Simulation summary

Formula, Symmetry, Case, Method, Result
AgCuGa2Se4, I-4, -, HSE06, theoretical band gap 1.3 eV
Cd4SeTe3, Pc, "S_Te (site 2 of 3), 1 in 12", PET-OMat-S (machine-learned potential), substitution energy -0.3 eV
RuCo4Rh4, Cm, -, MACE-MPA-0 (machine-learned potential), shear modulus (Hill average) 122.1 GPa; Young's modulus (Hill average) 312.4 GPa; highest zone-centre vibration of the computed cell 212.7 cm⁻¹; energy of mixing from RuRh8 and RuCo8 in the I4/mmm structure 51.12 meV/atom; Poisson's ratio (Hill average) 0.279; longitudinal speed of sound in a polycrystal 6.115 km/s
Cd3Zn2SeTe4, Cm, -, LDA, theoretical band gap 0.5 eV
VMn3Te8, R-3m, "atomically thin sheet, 1 layer", rVV10, work function 4.8 eV
Zr4InC2Se, P-6m2, -, LDA, density of states within about 0.4 eV of the Fermi level 0.267 states/eV per atom
vacancy-ordered double perovskite Cs2SnBr6, Fm-3m, "(111) surface, 18.7 Å film", r2SCAN, ionization potential 6.5 eV
Ba2Sr3Pd, Immm, -, r2SCAN+rVV10, density of states within about 0.2 eV of the Fermi level 0.884 states/eV per atom
RuCo4Al4Si, Amm2, -, PBEsol+DMFT, largest lasting moment of a d shell in the paramagnet 0.166 μB; largest instantaneous moment of a d shell 1.327 μB; mass enhancement of the quasiparticles 1.389
Ga5P2As2Sb, C2, "(100) surface, 4.5 Å film", HISS, theoretical band gap 0.0 eV
BeZnTe2, Pmc21, -, PET-MAD-S 1.6 (machine-learned potential), volume 26 Å³ per atom
Ti4C3S, P63/mmc, "F substituting for C (site 2 of 2), 5.56% F", PBEsol, density of states within about 0.4 eV of the Fermi level 0.331 states/eV per atom